Calculated properties

molybdenum tin oxide (MoSnO2) (space group P3m1) by MS-B86bl (remark: doubtful: it includes the strain energy of another functional's geometry) → ΔEf -0.97 eV/atom
MnFe2Pt2Co5 intermetallic (space group P4/mmm) by GGA-PBEsol → ΔEf 0.00 eV/atom
Ge4SnSTe2Se2 (space group C2/m) by N12 (remark: doubtful: it includes the strain energy of another functional's geometry) → ΔEf -0.12 eV/atom
tantalum titanium carbide (TaTi2C) (space group Cmmm) by RPA@r2SCAN (remark: doubtful: it includes the strain energy of another functional's geometry) → ΔEf -0.41 eV/atom
C5H5ClIAs (space group P21/m) by DFT-LDA (remark: doubtful: it includes the strain energy of another functional's geometry) → ΔEf 0.06 eV/atom
TaRu2 intermetallic (space group P6422) by LAK → ΔEf -0.09 eV/atom
ThSi2-type YSi2 by DFT-LDA (remark: doubtful: it includes the strain energy of another functional's geometry) → ΔEf -0.62 eV/atom
LaPtAuCd2 intermetallic (space group P4/nmm) by PET-MAD-S 1.6 (machine-learned potential) → ΔEf -0.62 eV/atom